DFT results

the study of doping limits (r²SCAN+rVV10, against HSE06's band edges) run on orthorhombic ordered Mg0.8Cd0.2Se (space group Cmc2_1) finished: p-type doping limit relative to the valence band maximum = 0.23 eV, n-type pinning energy below the CBM = -0.11 eV, lesser of the p-type doping limit above EV and the n-type doping limit below EC = -0.11 eV
r²SCAN+rVV10 run on LiLa2Ge3 (space group Fmmm) finished: rigidity modulus = 51 GPa, Young's modulus (Y) = 124 GPa
HSE06 with spin-orbit coupling where it matters, at 300 K run on SrMg2Sb2 (space group P-3m1) finished: m*_DOS,h (HSE06) = 0.55 m_e
r²SCAN run on monoclinic Bi2S3O12 (space group C2/c) finished: bulk modulus = 40 GPa
r²SCAN+rVV10 run on monoclinic KHTeOF4 (space group P2_1) finished: density = 3.64 g cm⁻³, energy above the lowest-energy combination of other phases = 0 meV atom⁻¹, atomization energy per atom = 3.74 eV atom⁻¹
vdW-DF-cx run on tsumoite (BiTe) finished: density = 8.24 g cm⁻³, energy above the lowest-energy combination of other phases = 4 meV atom⁻¹, electronic density of states at the Fermi level N(EF) = 0.02 per eV per atom; vs experimental value: density = 8.16 g/cm³ (tsumoite, hexagonal)
HSE06 run on monoclinic PtAgPS2 (space group P2_1/c) finished: calculated bandgap energy = 1.82 eV
r²SCAN run on hexagonal Ni12Pr2Ge7 (space group P-6) finished: heat of formation = -0.44 eV atom⁻¹
r²SCAN run on rhombohedral Ir3Sn6RhS6 (space group R-3), neutral V(S) finished: M_tot(with vacancy) − M_tot(pristine) = 0.00 μ_B
a fit to the RPA's screening (on r²SCAN's bands) run on monoclinic SiTeS (space group P2_1/c) finished: screening wavenumber = 1.14 Å⁻¹
r²SCAN+rVV10 run on tetragonal Sn3Sr9O2 (space group P4/mmm) finished: volume per atom = 29.8 Å3/atom
r²SCAN run on monoclinic CrP2 (space group C2/m), O(i) finished: interstitial oxygen binding energy = -0.35 eV, excess volume of the cell with one added O atom over the pristine cell = 11.9 Å3, Δμ_tot of the cell upon incorporation of a single O atom = 0.78 μ_B
r²SCAN run on monoclinic Pd2Sr2Sb (space group C2/c), (11-1)-oriented surface finished: E_surf = 0.78 J/m^2
r²SCAN run on BaW2O6(TeO3) (space group Pnma) finished: magnetic moment = 0.00 Bohr magnetons per atom
r²SCAN run on orthorhombic AlFeSi2 (space group Cmcm), lithium dissolved at low concentration finished: enthalpy of dissolution per Li atom = -0.05 eV, Li solution enthalpy at saturation = 0.67 eV, V(cell with one Li solute) − V(pristine cell) = -0.3 Å3
r²SCAN+rVV10 run on triclinic NbIn17Se27 (space group P1) finished: heat of formation = -0.66 eV atom⁻¹
an optimally tuned hybrid (PBE-based) run on trigonal Al4Ga2O9 (space group P-3c1) finished: SR exact-exchange weight from optimal tuning = 31.4 %, quadratic spread of the Wannier function used to tune the functional = 1.06 Å²
r²SCAN run on cubic RhTe2 (space group Pa-3), (100)-oriented surface finished: oxygen adsorption energy calculated with the r²SCAN functional = 1.927 eV, ΔE_ads(OOH) at the r²SCAN level = 3.78 eV, E_ads(O) − E_ads(OOH) (r²SCAN) = -1.85 eV
r²SCANh run on monoclinic Rh7AlAg8S16 (space group C2/m) finished: heat of formation = -0.59 eV atom⁻¹
r²SCAN+rVV10 run on hexagonal GeMo31S64 (space group P-6m2) finished: density = 4.86 g cm⁻³, energy above the lowest-energy combination of other phases = 37 meV atom⁻¹, atomization energy per atom = 4.97 eV atom⁻¹
r²SCAN run on orthorhombic InYS3 (space group Pnma) finished: heat of formation = -1.51 eV atom⁻¹
HSE06 run on triclinic RhSc7La8O24 (space group P-1) finished: volume per atom = 13.1 Å3/atom
r²SCANh run on triclinic PbMg8Ge7As12P4 (space group P1) finished: calculated bandgap energy = 1.65 eV
a hydrogen-like model (on r²SCAN's band mass) run on rhombohedral ordered In1.5Al0.5O3 (space group R-3), Na(i) (remark: a hydrogen-like estimate) finished: depth of the donor charge transition level from the CBM = 0.03 eV, deepest defect level measured from the nearest band edge = 0.03 eV
r²SCAN run on hexagonal Al3Ta4 (space group P6/mmm) finished: density = 11.56 g cm⁻³, energy above the lowest-energy combination of other phases = 60 meV atom⁻¹, atomization energy per atom = 6.31 eV atom⁻¹, electronic density of states at the Fermi level N(EF) = 0.68 per eV per atom
r²SCAN run on hexagonal Sn2GaMg6 (space group P-62m), (11-21)-oriented surface finished: E_surf = 0.68 J/m^2
r²SCAN run on orthorhombic Pt3Fe2 (space group Fdd2) finished: magnetic moment = 1.54 Bohr magnetons per atom
r²SCAN+rVV10 run on orthorhombic CdMg2TeSe2 (space group Cmc2_1), neutral V(Cd), μ_Cd at the Cd-rich limit finished: ΔEf = 3.29 eV
r²SCAN run on BaCuSi (space group P63/mmc) finished: volume per atom = 25.1 Å3/atom
r²SCAN+rVV10 run on Sc3Ni6Zn2 (space group Im-3m) finished: density = 6.67 g cm⁻³, energy above the lowest-energy combination of other phases = -10 meV atom⁻¹, atomization energy per atom = 4.59 eV atom⁻¹, electronic density of states at the Fermi level N(EF) = 0.47 per eV per atom
r²SCAN run on FeNi4 (space group I4/m), (231) surface finished: E_surf = 2.40 J/m^2
r²SCAN run on hexagonal AlTiHf (space group P6_3/mmc) finished: bulk modulus = 119 GPa